Calculated properties

Formula; Case; Method; Remark; Average length of the stretching bonds [Å]
clean Si(001)-(2×1) surface; band of the symmetric Si-H stretch of SiH3 bonded to Sn (one mode per cell) at the reacting site after the step SiH4(g) → SiH3* + H* (at the two atoms of one dimer (bare Si and bare Sn)), supercell cross-section 2.4 nm²; rev-vdW-DF2; the product may have lower forms; 1.497
adsorbate-free β-Si3N4(0001) surface; "band of the C-H stretch of CH3 bonded to N (the 2nd highest in wavenumber of 3 such; one mode per cell) at the reacting site after the step Hf(NEtMe)4 → Hf(NEtMe)3* + NEtMe*, supercell cross-section 1.5 nm²"; PBEsol; the product may have lower forms; 1.119